First-principles data

Task: estimate the r2SCAN+D3(BJ) result for a neutral Se vacancy (site 7 of 7) in Hf4Se7Te in P3m1 (36-atom cell).
Answer: mean radial displacement of the defect's first coordination shell (positive outward) 0.341 Å and maximum host-atom displacement Δr_max 0.364 Å

Task: estimate the HISS result for a nanosheet of H3CdSI3 in P1, no. 1 (1 layer) (remark: doubtful).
Answer: ionization potential 6.80 eV

Task: estimate the r2SCAN meta-GGA result for AgHS in Ama2, no. 40.
Answer: volume per atom 17.8 Å3/atom

Task: estimate the vdW-DF2 result for Y3ScIr4 in P4/mmm, no. 123 (remark: doubtful: it includes the strain energy of another functional's geometry).
Answer: formation energy per atom -1.00 eV per atom

Q: What does HSE06 hybrid DFT give for RbNaHg2Br6 in R-3?
A: The calculated Eg is 3.23 eV.

Task: estimate the SevenNet-0 (machine-learned potential) result for Ti2Ag3 (110) in P4/nmm, no. 129 (7.1 Å film).
Answer: E_surf 1.05 J/m²

Q: What does r2SCAN meta-GGA give for Hg2ZnS3 (100) in Cmc21, no. 36 (12.1 Å film)?
A: The E_surf is 0.23 J/m².

Q: What does mBEEF give for In2Ga2AlN5 in Cm?
A: The calculated largest gap near EF is 1.168 eV and the calculated energy gap between occupied and unoccupied states is 1.168 eV.

Q: What does DFT (PBEsol) give for Ti2Ta3NbMo10 in Pmmm?
A: The calculated Eg is 0.00 eV.

Task: estimate the HSE06 hybrid DFT result for wolframite-type gallium orthotantalate (010) in P2/c, no. 13 (5.6 Å film) (remark: doubtful: the cells may differ in a second way, such as a distortion that only some of them made, so their differences needn't come from the stated change).
Answer: E_surf 0.65 J/m²

Q: What does r2SCAN meta-GGA give for the point defect S_Pb (q = 0) (site 1 of 7) in Pb7SSe2Te4 in P1, no. 1 (28-atom cell, from the pure elements) (remark: doubtful: it includes the strain energy of another functional's geometry)?
A: The formation enthalpy is 2.09 eV.

Q: What does DFT (PBEsol) give for the point defect Zn_Li in KLiCu2Br4 in I222, no. 23 (1 in 4)?
A: The ΔE_sub is 3.44 eV.

Q: What does r2SCAN+SOC give for Mg4In3 in P63/m, no. 176 (remark: doubtful: it includes the strain energy of another functional's geometry)?
A: The formation energy per atom is -0.09 eV per atom.

Task: estimate the DFT (PBEsol) result for Be2Zn2Te3Se in Pm, no. 6.
Answer: bulk modulus B0 58 GPa

Task: estimate the r2SCAN+rVV10 result for a sheet of FePd2O6 in P-31m (2 layers) (remark: doubtful).
Answer: maximum local spin moment 3.456 Bohr magnetons

Q: What does HSE06 hybrid DFT give for the point defect Va_C (q = 0) (next to 6 Ti) in Ti3VC2P2 in P3m1, no. 156 (32-atom cell)?
A: The DOS within ~0.4 eV of EF is 0.310 states/eV per atom.